Relaxed structures from a DFT study of interstitial C near the interface of SiO2 on 4H-SiC(11-20)

They can include metastable forms and reference structures, such as a clean host or a free molecule. Learned potentials proposed many of the starting structures, and made any amorphous part.

A periodic cell (C81H4O57Si106, charge +1, net moment 1 μB), relaxed in r2SCAN:
248
Lattice="10.6618 0 0 0 10.0772 0 0.455 0.5969 26.1351" pbc="T T T"
Si 2.806 0.187 0.642
C 2.797 2.1 0.594
C 8.087 2.077 0.56
C 6.227 4.534 0.571
Si 9.908 5.4 0.646
C 4.569 7.101 0.645
Si 6.268 2.651 0.736
C 0.903 4.55 0.723
Si 4.485 5.204 0.706
C 10.057 7.263 0.726
Si 6.338 7.733 0.696
C 6.387 9.598 0.664
Si 8.108 0.207 0.773
Si 0.989 2.648 0.767
C 1.095 9.544 0.773
Si 1.182 7.697 0.894
Si 8.999 2.736 2.125
C 8.995 4.637 2.122
Si 7.213 5.214 2.119
Si 0.12 0.187 2.238
Si 5.422 0.183 2.192
Si 3.667 2.69 2.193
C 3.645 4.571 2.232
C 7.258 7.113 2.183
Si 9.041 7.777 2.229
C 3.664 9.632 2.205
C 0.099 2.071 2.258
C 5.421 2.054 2.266
Si 1.873 5.177 2.265
Si 3.717 7.73 2.254
C 9.014 9.656 2.251
C 1.98 7.045 2.363
C 2.773 2.072 3.739
C 8.119 2.102 3.706
C 6.337 4.59 3.697
Si 9.877 5.222 3.736
C 6.35 9.622 3.722
Si 2.787 0.179 3.759
Si 8.118 0.205 3.77
Si 0.993 2.692 3.793
Si 6.338 2.703 3.763
C 0.984 4.572 3.786
Si 4.56 5.212 3.759
C 4.603 7.11 3.767
C 9.904 7.117 3.762
Si 1.026 7.728 3.82
Si 6.371 7.733 3.753
C 1.018 9.618 3.767
Si 0.123 0.175 5.315
Si 5.458 0.176 5.287
C 0.114 2.066 5.319
C 5.456 2.073 5.301
Si 3.675 2.692 5.29
Si 9.003 2.7 5.281
C 3.675 4.582 5.296
C 9 4.587 5.274
Si 1.895 5.211 5.319
Si 7.227 5.216 5.271
C 1.911 7.106 5.337
C 7.244 7.11 5.289
Si 3.69 7.733 5.308
Si 9.014 7.738 5.306
C 3.681 9.622 5.292
C 9.005 9.63 5.3
Si 2.792 0.173 6.842
Si 8.121 0.177 6.843
C 2.788 2.068 6.829
C 8.119 2.072 6.827
Si 6.342 2.693 6.845
C 6.345 4.583 6.821
Si 4.568 5.211 6.84
Si 9.897 5.214 6.831
C 4.576 7.105 6.835
C 9.904 7.11 6.839
Si 6.351 7.731 6.836
C 1.014 9.62 6.85
C 6.345 9.62 6.828
Si 1.009 2.691 6.86
C 1.011 4.579 6.852
Si 1.02 7.731 6.866
C 5.455 2.067 8.387
C 10.784 2.068 8.402
Si 3.676 2.688 8.376
Si 9.008 2.692 8.379
C 3.684 4.577 8.38
C 9.014 4.58 8.368
Si 1.907 5.209 8.396
Si 7.238 5.21 8.372
C 1.911 7.105 8.395
C 7.242 7.105 8.371
Si 3.688 7.727 8.377
Si 9.017 7.731 8.383
C 3.68 9.615 8.378
C 9.009 9.62 8.379
Si 5.456 10.248 8.38
Si 10.786 10.251 8.395
C 2.785 2.058 9.906
C 8.118 2.065 9.92
Si 6.341 2.686 9.936
C 1.024 4.577 9.938
C 6.356 4.576 9.919
Si 4.579 5.203 9.924
Si 9.91 5.208 9.912
C 4.585 7.097 9.902
C 9.915 7.103 9.917
Si 1.026 7.729 9.934
Si 6.36 7.727 9.915
C 1.009 9.621 9.935
C 6.342 9.617 9.921
Si 2.788 10.242 9.924
Si 8.12 10.246 9.922
Si 1.011 2.689 9.952
Si 3.667 2.676 11.441
C 7.274 7.102 11.447
Si 3.7 7.709 11.437
C 5.444 2.064 11.485
C 10.773 2.078 11.517
Si 9.001 2.688 11.462
C 3.694 4.559 11.464
C 9.031 4.576 11.451
Si 1.926 5.207 11.479
Si 7.253 5.204 11.459
C 1.924 7.101 11.465
Si 9.046 7.732 11.462
C 3.676 9.599 11.464
C 9.005 9.619 11.459
Si 5.441 10.248 11.465
Si 10.781 10.255 11.483
C 2.738 2.03 12.926
C 4.645 7.031 12.913
C 8.083 2.041 12.995
Si 6.33 2.681 13.046
C 6.377 4.565 13.021
Si 4.595 5.153 13.013
Si 9.949 5.225 12.971
C 9.949 7.108 13.009
Si 1.07 7.738 13.021
Si 6.38 7.734 12.965
C 0.998 9.614 13.022
C 6.304 9.624 13.003
Si 2.767 10.226 13.004
Si 8.083 10.221 12.994
Si 1.019 2.719 13.072
C 1.081 4.617 13.056
Si 8.971 2.722 14.443
Si 3.857 7.669 14.417
Si 3.568 2.584 14.454
C 9.037 4.601 14.482
Si 7.289 5.291 14.498
C 7.26 7.151 14.52
Si 9.02 7.694 14.538
C 3.724 9.512 14.501
C 8.986 9.55 14.478
Si 10.695 10.209 14.524
C 5.358 2.029 14.584
C 10.716 2.027 14.598
C 3.726 4.49 14.611
Si 1.989 5.317 14.612
C 2.071 7.198 14.551
Si 5.454 10.208 14.604
H 8.492 9.929 15.38
H 2.866 2.069 15.646
O 0.958 5.041 15.843
O 4.756 7.243 15.76
O 3.059 9.469 15.829
O 5.47 2.683 15.901
O 6.446 4.994 15.869
Si 10.011 5.298 15.924
O 9.698 6.911 15.868
O 6.2 9.443 15.868
O 0.556 9.459 15.883
O 8.433 2.33 15.964
O 0.325 2.413 16.015
Si 4.998 4.276 16.004
Si 6.293 7.794 16
Si 1.78 8.402 15.974
Si 9.662 2.787 16.946
O 9.592 4.407 17.233
O 1.657 7.618 17.381
O 4.418 4.613 17.47
O 6.921 7.447 17.486
O 9.624 2.029 18.348
Si 7.191 8.119 18.945
O 8.639 8.858 18.95
Si 4.625 4.324 19.03
Si 1.758 7.818 18.97
O 3.33 8.095 19.233
O 5.899 9.056 19.192
O 4.127 2.848 19.381
O 0.654 8.938 19.407
O 6.187 4.439 19.453
O 3.794 10.479 19.727
Si 9.314 2.11 19.922
O 3.786 5.36 19.922
O 1.439 6.517 19.894
Si 4.445 9.047 19.889
Si 9.839 9.214 19.988
O 7.778 2.484 20.229
Si 3.374 1.801 20.32
O 1.779 2.026 20.265
O 7.292 7.181 20.302
O 9.666 0.65 20.504
O 10.201 3.216 20.688
Si 6.92 3.745 20.72
Si 2.503 5.718 20.826
Si 1.01 2.998 21.301
O 1.761 4.422 21.422
O 7.822 4.902 21.44
O 9.65 8.342 21.364
O 4.651 8.633 21.437
Si 7.224 6.361 21.671
O 5.842 3.349 21.83
O 3.743 1.887 21.893
O 3.086 6.59 22.074
O 5.759 6.418 22.315
Si 4.442 7.393 22.436
Si 5.041 2.3 22.746
O 0.945 2.304 22.773
Si 9.062 8.466 22.83
O 5.948 1.009 23.013
O 8.244 6.941 23.03
O 7.892 9.5 23.111
O 8.302 1.843 23.911
O 4.444 7.942 23.94
Si 7.208 0.653 23.952
O 10.197 8.414 23.957
O 4.62 2.986 24.135
O 10.005 3.773 24.12
Si 0.829 3.116 24.165
O 2.21 3.973 24.3
O 7.388 4.054 24.519
H 5.975 5.446 24.646
Si 8.691 3.114 24.839
Si 8.139 6.527 24.773
C 6.928 5.25 25.13
Si 3.594 3.684 25.152
O 9.504 5.917 25.355
O 7.62 7.885 25.449
Si 3.965 8.396 25.404
Si 10.341 9.063 25.447
O 6.481 10.557 25.416
O 1.004 10.014 25.53
O 3.881 10.032 25.494
O 0.738 2.443 25.64
O 4.117 5.177 25.553
O 9.157 10.145 25.574
O 2.476 7.783 25.699
H 1.929 5.523 26.009

A periodic cell (C81H4O57Si106, charge +2), relaxed in HSE06:
248
Lattice="10.6618 0 0 0 10.0772 0 0.455 0.5969 26.1351" pbc="T T T"
Si 2.803 0.18 0.647
C 8.108 2.049 0.591
C 2.79 2.099 0.588
C 6.225 4.549 0.587
C 0.909 4.553 0.739
Si 4.468 5.211 0.722
Si 9.917 5.405 0.664
C 4.563 7.095 0.65
C 10.061 7.264 0.742
Si 6.33 7.72 0.694
C 6.387 9.59 0.676
Si 8.113 0.168 0.816
Si 0.988 2.652 0.766
C 1.091 9.544 0.774
Si 6.445 2.756 0.89
Si 1.185 7.699 0.913
C 9.002 4.634 2.137
Si 5.434 0.156 2.2
C 5.429 2.045 2.189
Si 3.653 2.694 2.18
Si 9.039 2.734 2.177
C 3.648 4.568 2.241
Si 7.234 5.242 2.171
C 7.261 7.121 2.187
Si 9.055 7.771 2.247
C 3.67 9.634 2.209
Si 0.134 0.177 2.252
C 0.114 2.063 2.263
Si 1.874 5.177 2.28
Si 3.72 7.729 2.263
C 9.029 9.646 2.277
C 1.987 7.043 2.375
C 2.787 2.068 3.73
C 8.125 2.096 3.713
C 6.34 4.584 3.702
C 6.356 9.623 3.728
Si 2.795 0.174 3.768
Si 8.127 0.195 3.79
Si 1.007 2.689 3.802
Si 6.354 2.702 3.773
C 0.992 4.567 3.795
Si 4.559 5.213 3.771
Si 9.891 5.221 3.757
C 4.61 7.107 3.77
C 9.912 7.112 3.772
Si 1.034 7.725 3.834
Si 6.374 7.732 3.767
C 1.027 9.614 3.774
Si 0.131 0.17 5.324
Si 5.46 0.167 5.294
C 0.122 2.061 5.317
C 5.457 2.066 5.278
Si 3.676 2.691 5.291
Si 9.014 2.697 5.298
C 3.681 4.579 5.297
C 9.006 4.582 5.279
Si 1.901 5.209 5.33
Si 7.236 5.214 5.287
C 1.919 7.102 5.342
C 7.251 7.106 5.289
Si 3.695 7.729 5.316
Si 9.022 7.733 5.318
C 3.687 9.618 5.292
C 9.013 9.626 5.306
Si 2.796 0.169 6.845
C 2.793 2.064 6.821
C 8.122 2.067 6.823
Si 6.348 2.69 6.842
C 6.349 4.578 6.818
Si 4.573 5.208 6.846
Si 9.905 5.211 6.839
C 4.583 7.102 6.833
C 9.912 7.105 6.84
Si 6.356 7.727 6.841
C 1.02 9.616 6.849
C 6.35 9.617 6.824
Si 8.126 0.172 6.851
Si 1.015 2.687 6.864
C 1.017 4.575 6.852
Si 1.026 7.728 6.874
C 5.458 2.063 8.371
C 10.787 2.064 8.396
Si 3.68 2.685 8.372
Si 9.012 2.689 8.381
C 3.689 4.573 8.375
C 9.018 4.576 8.364
Si 1.913 5.206 8.398
Si 7.244 5.207 8.374
C 1.918 7.101 8.392
C 7.249 7.101 8.365
Si 3.694 7.723 8.378
Si 9.023 7.727 8.385
C 3.685 9.612 8.372
C 9.014 9.616 8.375
Si 5.459 10.244 8.379
Si 10.79 10.247 8.396
C 2.788 2.054 9.893
C 8.12 2.061 9.91
Si 1.014 2.685 9.949
Si 6.345 2.683 9.928
C 1.029 4.573 9.931
C 6.36 4.572 9.91
Si 4.584 5.2 9.921
Si 9.916 5.205 9.91
C 4.591 7.093 9.893
C 9.922 7.099 9.909
Si 1.032 7.725 9.933
Si 6.365 7.723 9.912
C 1.014 9.617 9.927
C 6.347 9.613 9.91
Si 2.791 10.238 9.92
Si 8.123 10.243 9.918
Si 3.67 2.673 11.431
C 9.035 4.573 11.439
C 7.28 7.098 11.435
Si 3.705 7.706 11.429
C 9.009 9.615 11.445
C 5.446 2.06 11.467
C 10.775 2.075 11.505
Si 9.004 2.685 11.453
C 3.698 4.556 11.453
Si 1.932 5.204 11.473
Si 7.258 5.201 11.452
C 1.931 7.097 11.456
Si 9.051 7.729 11.454
C 3.68 9.596 11.451
Si 5.443 10.245 11.454
Si 10.784 10.252 11.474
C 2.738 2.026 12.908
C 4.651 7.027 12.898
C 8.085 2.038 12.979
Si 6.332 2.676 13.029
C 1.085 4.614 13.043
C 6.381 4.561 13.005
Si 4.6 5.15 13.002
Si 9.955 5.223 12.958
C 9.956 7.105 12.994
Si 1.076 7.736 13.011
Si 6.385 7.732 12.953
C 1.003 9.612 13.005
C 6.306 9.621 12.986
Si 2.77 10.223 12.99
Si 8.085 10.218 12.979
Si 1.02 2.716 13.06
Si 3.572 2.583 14.432
Si 8.977 2.721 14.424
Si 3.862 7.672 14.4
C 9.041 4.6 14.463
Si 7.293 5.291 14.482
C 2.077 7.199 14.538
C 7.264 7.151 14.503
Si 9.024 7.691 14.52
C 3.72 9.514 14.491
C 8.989 9.547 14.459
Si 10.696 10.209 14.504
C 5.362 2.029 14.563
C 10.721 2.028 14.587
C 3.73 4.488 14.593
Si 1.994 5.317 14.596
Si 5.453 10.207 14.583
H 8.493 9.926 15.36
H 2.875 2.071 15.628
O 4.76 7.25 15.74
O 0.962 5.046 15.823
O 6.446 4.996 15.847
O 9.7 6.908 15.846
O 6.204 9.444 15.842
O 3.06 9.473 15.797
O 8.443 2.331 15.943
O 5.482 2.679 15.86
Si 10.018 5.3 15.901
O 0.559 9.46 15.857
O 0.325 2.419 15.981
Si 5.007 4.266 15.982
Si 6.294 7.799 15.98
Si 1.784 8.41 15.957
Si 9.67 2.794 16.919
O 9.601 4.409 17.209
O 1.66 7.652 17.378
O 4.437 4.582 17.455
O 6.913 7.46 17.472
O 9.628 2.042 18.324
Si 7.169 8.118 18.933
Si 4.609 4.331 19.02
Si 1.725 7.838 18.967
O 8.606 8.869 18.96
O 5.869 9.032 19.195
O 3.286 8.122 19.27
O 4.125 2.862 19.406
O 0.612 8.941 19.412
O 6.155 4.469 19.492
O 3.805 10.499 19.747
Si 9.306 2.129 19.89
O 3.743 5.373 19.875
O 1.406 6.534 19.885
Si 4.423 9.055 19.899
Si 9.805 9.233 19.988
O 7.773 2.515 20.2
Si 3.372 1.814 20.335
O 1.78 2.037 20.286
O 7.284 7.174 20.292
O 9.639 0.673 20.488
O 10.193 3.23 20.663
Si 6.91 3.752 20.724
Si 2.48 5.737 20.798
Si 0.995 3.026 21.285
O 1.743 4.446 21.414
O 9.607 8.385 21.383
O 7.803 4.905 21.466
O 4.638 8.649 21.451
Si 7.206 6.367 21.658
O 3.741 1.9 21.912
O 5.869 3.33 21.863
O 3.084 6.591 22.051
O 5.755 6.441 22.327
Si 4.425 7.401 22.429
Si 5.034 2.302 22.762
O 0.911 2.356 22.773
Si 9.041 8.471 22.851
O 8.239 6.935 23.045
O 5.934 1.014 23.07
O 7.862 9.483 23.18
O 8.313 1.827 23.935
O 4.414 7.931 23.944
Si 7.199 0.656 23.986
O 10.18 8.415 23.977
O 9.96 3.794 24.141
O 4.609 2.989 24.159
Si 0.804 3.153 24.161
O 2.185 4.005 24.314
O 7.29 3.93 24.713
H 5.996 5.439 24.677
Si 8.152 6.5 24.764
Si 8.7 3.078 24.867
Si 3.566 3.696 25.147
C 6.938 5.212 25.171
O 9.51 5.916 25.379
Si 3.95 8.388 25.404
O 6.501 0.587 25.484
O 7.592 7.835 25.455
Si 10.341 9.06 25.461
O 3.888 10.022 25.508
O 0.715 2.474 25.635
O 4.131 5.168 25.565
O 0.992 10.023 25.558
O 9.148 10.133 25.604
O 2.465 7.785 25.714
H 1.93 5.531 26.023

A periodic cell (C81H4O57Si106, charge +1, net moment 1 μB), relaxed in HSE06:
248
Lattice="10.6618 0 0 0 10.0772 0 0.455 0.5969 26.1351" pbc="T T T"
Si 2.788 0.143 0.639
C 8.162 2.049 0.6
C 2.811 2.067 0.595
Si 4.555 5.198 0.743
C 4.544 7.086 0.677
C 6.39 9.582 0.678
Si 8.124 0.152 0.809
Si 1.014 2.622 0.773
Si 6.492 2.827 0.809
C 0.91 4.517 0.775
C 6.358 4.66 0.836
Si 9.889 5.326 0.772
C 10.042 7.186 0.757
Si 6.308 7.712 0.755
C 1.066 9.497 0.766
Si 1.168 7.653 0.907
Si 5.436 0.177 2.186
C 5.468 2.077 2.157
Si 3.682 2.683 2.176
Si 9.051 2.717 2.209
C 3.673 4.56 2.247
C 3.668 9.627 2.212
Si 0.135 0.155 2.253
C 0.132 2.043 2.276
C 9.02 4.613 2.277
Si 1.893 5.162 2.297
C 7.264 7.132 2.263
Si 3.708 7.718 2.273
Si 9.057 7.755 2.268
C 9.031 9.634 2.289
Si 7.257 5.251 2.362
C 1.977 7.03 2.39
C 2.807 2.063 3.738
C 8.131 2.086 3.74
C 6.347 9.638 3.739
Si 2.799 0.17 3.769
Si 8.127 0.189 3.798
Si 1.023 2.678 3.811
Si 6.358 2.701 3.777
C 1.016 4.558 3.826
C 6.341 4.582 3.826
Si 4.566 5.21 3.799
Si 9.915 5.211 3.824
C 4.607 7.107 3.789
C 9.918 7.106 3.805
Si 1.036 7.718 3.847
Si 6.37 7.748 3.804
C 1.031 9.607 3.785
Si 0.132 0.168 5.329
Si 5.457 0.174 5.303
C 0.128 2.059 5.33
C 5.459 2.067 5.293
Si 3.681 2.69 5.3
Si 9.017 2.696 5.317
C 3.683 4.578 5.324
C 9.014 4.582 5.337
C 7.25 7.112 5.328
Si 3.694 7.729 5.329
Si 9.023 7.734 5.339
C 3.686 9.618 5.304
C 9.012 9.625 5.322
Si 1.91 5.206 5.354
Si 7.239 5.216 5.358
C 1.921 7.1 5.361
C 2.793 2.066 6.833
C 8.122 2.07 6.843
C 6.347 9.623 6.839
Si 2.794 0.172 6.851
Si 8.123 0.176 6.861
Si 1.015 2.689 6.875
Si 6.347 2.693 6.856
C 1.019 4.577 6.877
C 6.348 4.58 6.872
Si 4.575 5.212 6.867
Si 9.908 5.213 6.875
C 4.583 7.105 6.851
C 9.913 7.108 6.864
Si 1.026 7.73 6.886
Si 6.354 7.734 6.863
C 1.018 9.618 6.86
C 5.453 2.068 8.385
C 10.783 2.069 8.408
Si 3.676 2.69 8.381
Si 9.009 2.695 8.396
C 3.685 4.578 8.394
C 9.016 4.582 8.396
Si 1.912 5.211 8.415
Si 7.242 5.213 8.408
C 1.917 7.106 8.407
C 7.247 7.108 8.387
Si 3.691 7.729 8.388
Si 9.021 7.734 8.401
C 3.68 9.618 8.382
C 9.01 9.622 8.389
Si 5.454 10.251 8.386
Si 10.786 10.253 8.403
C 2.781 2.062 9.902
C 8.112 2.07 9.924
Si 6.338 2.692 9.938
C 1.024 4.581 9.946
C 6.354 4.58 9.936
Si 4.58 5.209 9.934
Si 9.912 5.214 9.93
C 4.588 7.102 9.904
C 9.919 7.108 9.924
Si 1.027 7.734 9.941
Si 6.361 7.733 9.923
C 1.008 9.626 9.935
C 6.34 9.623 9.919
Si 2.785 10.247 9.924
Si 8.116 10.252 9.926
Si 1.008 2.694 9.958
Si 3.66 2.685 11.436
C 7.276 7.109 11.442
Si 3.699 7.718 11.434
C 5.436 2.071 11.475
C 10.765 2.086 11.512
Si 8.995 2.697 11.464
C 3.69 4.567 11.461
C 9.028 4.584 11.455
Si 1.924 5.215 11.483
Si 7.251 5.213 11.469
C 1.925 7.109 11.463
Si 9.045 7.741 11.463
C 3.672 9.608 11.455
C 9.001 9.627 11.454
Si 5.435 10.257 11.456
Si 10.775 10.264 11.479
C 2.725 2.04 12.909
C 4.645 7.041 12.898
C 8.075 2.053 12.988
Si 6.322 2.692 13.033
C 1.074 4.627 13.049
C 6.371 4.576 13.017
Si 4.591 5.164 13.006
Si 9.944 5.238 12.969
C 9.95 7.12 13
Si 6.378 7.746 12.952
Si 1.068 7.75 13.014
C 0.992 9.627 13.009
C 6.297 9.636 12.983
Si 2.757 10.238 12.99
Si 8.076 10.233 12.986
Si 1.008 2.73 13.066
Si 3.561 2.601 14.43
Si 8.966 2.74 14.434
Si 3.854 7.69 14.396
C 9.028 4.619 14.472
Si 7.277 5.309 14.496
C 2.071 7.214 14.531
C 7.256 7.169 14.495
Si 9.015 7.709 14.522
C 3.707 9.532 14.484
C 8.979 9.565 14.464
Si 10.687 10.226 14.51
C 5.348 2.049 14.557
C 10.71 2.046 14.594
C 3.716 4.504 14.585
Si 1.986 5.334 14.597
Si 5.436 10.23 14.572
H 8.485 9.941 15.367
H 2.867 2.089 15.628
O 4.755 7.279 15.731
O 0.953 5.066 15.821
O 9.694 6.931 15.843
O 3.05 9.488 15.79
O 6.193 9.479 15.823
O 5.469 2.697 15.852
O 6.419 5.019 15.855
Si 10.009 5.325 15.905
O 0.552 9.471 15.857
O 0.314 2.444 15.983
O 8.435 2.354 15.952
Si 4.982 4.282 15.981
Si 6.29 7.836 15.961
Si 1.777 8.419 15.955
Si 9.661 2.825 16.93
O 9.59 4.442 17.209
O 1.658 7.628 17.348
O 4.345 4.579 17.422
O 6.944 7.515 17.415
O 9.632 2.097 18.336
Si 1.713 7.813 18.944
Si 7.18 8.107 18.91
Si 4.524 4.291 18.988
O 8.599 8.894 18.996
O 3.284 8.058 19.237
O 5.862 9 19.21
O 0.619 8.941 19.345
O 3.948 2.855 19.363
O 6.088 4.305 19.372
O 3.75 10.462 19.551
O 1.38 6.499 19.84
Si 9.293 2.139 19.905
O 3.74 5.375 19.863
Si 4.39 9.039 19.858
Si 9.835 9.244 20
O 7.277 7.007 20.085
O 7.741 2.446 20.19
Si 3.287 1.719 20.255
O 1.699 1.961 20.284
O 9.685 0.697 20.457
O 10.162 3.235 20.713
Si 6.816 3.668 20.66
Si 2.463 5.731 20.775
Si 0.982 3.002 21.286
O 1.765 4.407 21.37
O 7.657 4.818 21.399
O 9.761 8.477 21.413
O 4.51 8.732 21.444
Si 7.187 6.349 21.552
O 5.725 3.204 21.75
O 3.716 1.646 21.821
O 3.021 6.618 22.019
O 5.667 6.47 22.095
Si 4.39 7.416 22.371
Si 4.967 2.137 22.68
O 8.19 6.956 22.664
O 0.995 2.354 22.784
Si 9.013 8.324 22.816
O 6.001 0.98 23.061
O 7.916 9.436 23.214
H 6.561 3.449 23.772
O 4.401 7.885 23.922
Si 7.261 0.598 23.991
O 8.379 1.777 23.991
O 10.133 8.261 23.993
O 4.493 2.828 24.066
O 10.043 3.793 24.134
Si 0.875 3.156 24.166
O 7.027 5.287 24.308
O 2.23 4.045 24.361
C 7.214 3.998 24.422
Si 8.783 3.075 24.872
Si 3.624 3.644 25.139
Si 3.951 8.346 25.387
Si 10.296 8.943 25.436
O 3.873 9.982 25.504
O 6.506 10.616 25.475
O 0.774 2.44 25.627
O 4.357 5.039 25.565
Si 7.734 6.047 25.591
O 7.503 7.637 25.562
O 0.943 9.939 25.564
O 9.116 10.03 25.63
O 9.285 5.63 25.668
O 2.47 7.732 25.725
H 1.893 5.514 26.042

A periodic cell (C81H4O57Si106), relaxed in HSE06:
248
Lattice="10.6618 0 0 0 10.0772 0 0.455 0.5969 26.1351" pbc="T T T"
Si 2.789 0.154 0.623
C 8.19 2.036 0.614
C 2.808 2.076 0.578
Si 6.468 2.86 0.609
Si 4.578 5.202 0.735
C 4.548 7.094 0.665
Si 6.324 7.702 0.728
C 6.399 9.573 0.662
Si 8.129 0.166 0.806
Si 1.013 2.63 0.766
C 0.902 4.525 0.768
Si 9.869 5.325 0.753
C 10.049 7.186 0.751
C 1.07 9.501 0.754
C 6.367 4.7 0.877
Si 1.171 7.655 0.896
Si 5.443 0.202 2.15
C 5.484 2.097 2.098
Si 3.704 2.688 2.148
Si 0.139 0.165 2.24
Si 9.044 2.711 2.173
C 3.674 4.567 2.237
C 3.673 9.635 2.195
C 0.14 2.05 2.272
C 9.023 4.615 2.271
Si 1.896 5.166 2.281
C 7.278 7.148 2.257
Si 3.716 7.727 2.254
Si 9.063 7.762 2.257
C 9.042 9.634 2.283
Si 7.261 5.264 2.35
C 1.985 7.036 2.379
Si 2.808 0.178 3.748
C 2.818 2.07 3.722
C 8.137 2.092 3.727
Si 6.359 2.705 3.714
C 6.35 9.651 3.72
Si 8.132 0.199 3.779
Si 1.033 2.683 3.791
C 1.022 4.563 3.817
C 6.348 4.59 3.822
Si 4.576 5.214 3.779
Si 9.919 5.212 3.803
C 4.615 7.115 3.775
C 9.927 7.109 3.796
Si 1.042 7.723 3.83
Si 6.379 7.762 3.779
C 1.04 9.613 3.774
Si 0.139 0.175 5.309
Si 5.466 0.186 5.277
C 0.135 2.065 5.318
C 5.471 2.078 5.267
Si 3.693 2.696 5.276
Si 9.019 2.701 5.291
C 3.691 4.585 5.312
C 9.02 4.588 5.327
Si 1.918 5.211 5.335
Si 7.244 5.219 5.338
C 1.93 7.105 5.35
C 7.256 7.12 5.314
Si 3.704 7.735 5.307
Si 9.03 7.739 5.32
C 3.694 9.624 5.29
C 9.019 9.63 5.31
Si 2.803 0.178 6.83
Si 8.131 0.182 6.841
C 2.802 2.072 6.818
C 8.13 2.075 6.83
Si 6.354 2.698 6.826
Si 4.583 5.216 6.848
C 4.591 7.111 6.838
Si 6.363 7.741 6.842
C 1.026 9.624 6.847
C 6.354 9.63 6.823
Si 1.023 2.694 6.854
C 1.026 4.582 6.865
C 6.356 4.586 6.862
Si 9.915 5.218 6.855
C 9.92 7.113 6.852
Si 1.034 7.735 6.867
C 5.462 2.074 8.368
C 10.791 2.074 8.395
Si 3.684 2.695 8.36
Si 9.015 2.699 8.375
C 3.693 4.583 8.381
C 9.024 4.587 8.383
Si 1.919 5.215 8.396
Si 7.25 5.218 8.389
C 1.925 7.111 8.394
C 7.255 7.113 8.374
Si 3.699 7.734 8.369
Si 9.029 7.738 8.382
C 3.688 9.623 8.368
C 9.018 9.627 8.376
Si 5.463 10.257 8.365
Si 10.794 10.258 8.384
C 2.79 2.067 9.888
C 8.121 2.074 9.911
Si 1.016 2.698 9.94
Si 6.346 2.696 9.918
C 1.032 4.585 9.933
C 6.362 4.585 9.924
Si 4.588 5.213 9.916
Si 9.92 5.218 9.912
C 4.596 7.106 9.891
C 9.927 7.112 9.912
Si 1.036 7.738 9.924
Si 6.369 7.737 9.905
C 1.016 9.63 9.923
C 6.348 9.627 9.905
Si 2.794 10.251 9.906
Si 8.125 10.257 9.908
Si 3.669 2.688 11.419
Si 9.003 2.7 11.448
C 3.698 4.571 11.448
C 9.036 4.588 11.442
C 1.933 7.112 11.45
C 7.284 7.113 11.43
Si 3.708 7.721 11.418
Si 9.054 7.744 11.447
C 3.68 9.611 11.442
C 9.009 9.631 11.441
Si 5.444 10.26 11.439
C 5.445 2.075 11.46
C 10.773 2.089 11.5
Si 1.933 5.218 11.466
Si 7.26 5.216 11.452
Si 10.784 10.267 11.463
C 2.733 2.043 12.896
C 4.654 7.044 12.886
Si 6.387 7.748 12.939
C 8.084 2.055 12.976
Si 6.33 2.694 13.017
C 1.083 4.63 13.036
C 6.38 4.578 13.004
Si 4.6 5.167 12.991
Si 9.953 5.241 12.954
C 9.958 7.123 12.987
Si 1.077 7.753 12.999
C 1 9.629 12.996
C 6.306 9.638 12.97
Si 2.767 10.24 12.975
Si 8.085 10.236 12.971
Si 1.016 2.732 13.052
Si 3.57 2.603 14.415
Si 8.975 2.742 14.421
Si 3.863 7.692 14.383
C 5.357 2.05 14.543
C 9.037 4.622 14.458
Si 7.285 5.311 14.48
C 2.081 7.216 14.518
C 7.264 7.171 14.486
Si 9.024 7.71 14.508
C 3.716 9.533 14.471
C 8.988 9.566 14.45
Si 10.697 10.227 14.496
C 10.718 2.048 14.584
C 3.726 4.506 14.573
Si 1.995 5.336 14.582
Si 5.446 10.23 14.558
H 8.494 9.942 15.354
H 2.877 2.092 15.615
O 4.764 7.28 15.719
O 5.48 2.698 15.837
O 6.429 5.019 15.841
O 0.961 5.067 15.806
O 9.703 6.932 15.83
O 0.561 9.472 15.844
O 3.058 9.49 15.777
O 6.202 9.479 15.812
O 8.441 2.358 15.939
Si 10.018 5.325 15.891
Si 1.786 8.419 15.943
O 0.319 2.443 15.976
Si 4.992 4.282 15.969
Si 6.299 7.835 15.957
Si 9.665 2.825 16.923
O 9.598 4.443 17.194
O 1.667 7.628 17.334
O 4.36 4.578 17.411
O 6.948 7.507 17.411
O 9.627 2.099 18.328
Si 1.725 7.795 18.935
Si 7.184 8.092 18.916
Si 4.545 4.27 18.977
O 8.608 8.874 18.986
O 3.297 8.038 19.221
O 5.868 8.996 19.191
O 3.948 2.837 19.325
O 6.11 4.268 19.347
O 0.624 8.911 19.345
O 3.745 10.441 19.517
O 1.402 6.468 19.813
Si 4.397 9.027 19.846
Si 9.304 2.127 19.905
O 3.771 5.358 19.855
Si 9.838 9.22 20.002
O 7.273 7.01 20.103
Si 3.305 1.701 20.236
O 7.754 2.426 20.202
O 1.716 1.942 20.286
O 9.704 0.678 20.436
O 10.185 3.22 20.699
Si 6.831 3.658 20.66
Si 2.488 5.715 20.762
Si 1.001 2.987 21.287
O 1.79 4.391 21.347
O 7.686 4.813 21.363
O 9.748 8.453 21.409
O 4.522 8.719 21.427
Si 7.197 6.329 21.573
O 5.723 3.233 21.741
O 3.766 1.617 21.783
O 3.033 6.614 21.997
O 5.674 6.458 22.1
Si 4.401 7.41 22.37
Si 4.982 2.155 22.673
O 8.203 6.924 22.682
O 1.012 2.363 22.787
Si 9.008 8.305 22.825
O 6.035 1.018 23.056
O 7.894 9.407 23.187
O 4.394 7.895 23.909
Si 7.294 0.594 23.979
O 8.463 1.717 23.959
O 4.408 2.829 24.018
O 10.143 8.27 23.982
H 6.502 3.213 24.105
O 10.019 3.791 24.111
Si 0.857 3.179 24.165
O 2.202 4.086 24.36
O 6.956 5.154 24.388
C 7.074 3.804 24.79
Si 8.772 3.041 24.861
Si 3.606 3.665 25.126
Si 3.958 8.352 25.384
Si 10.295 8.941 25.436
O 7.491 7.619 25.526
O 3.877 9.989 25.489
O 6.527 10.611 25.453
O 0.78 2.448 25.615
O 4.337 5.053 25.567
Si 7.687 6.008 25.555
O 0.939 9.944 25.556
O 9.107 10.007 25.636
O 9.267 5.643 25.657
O 2.474 7.74 25.713
H 1.887 5.52 26.036
